Calculated properties

[r2SCAN] Al1 Zr1 (Pbcm): ρ × λ (worst axis) = 42.0 ×10⁻¹⁶ Ω m²
[r2SCAN] In1 Mn4 Ti5 (P4/mmm): ρ × λ (worst axis) = 38.7 ×10⁻¹⁶ Ω m², transport spin polarization = -19 %
[r2SCAN] Mn1 Pt3 Rh1 (Cmcm): ρ × λ (worst axis) = 19.8 ×10⁻¹⁶ Ω m²
[r2SCAN] Ga2 Hf1 Pt4 Y1 (P-6m2): ρ × λ (worst axis) = 43.8 ×10⁻¹⁶ Ω m²
[r2SCAN] Ir1 Ni2 Te4 (C2/m): ρ × λ (worst axis) = 28.3 ×10⁻¹⁶ Ω m²
[r2SCAN] Mo4 Ta4 W3 (C2/m): ρ × λ (worst axis) = 13.9 ×10⁻¹⁶ Ω m²
[r2SCAN] Ni1 Sb1 Ti2 (P2₁/m): ρ × λ (worst axis) = 30.4 ×10⁻¹⁶ Ω m²
[r2SCAN] Al7 Zn5 (Pmm2): ρ × λ (worst axis) = 8.42 ×10⁻¹⁶ Ω m²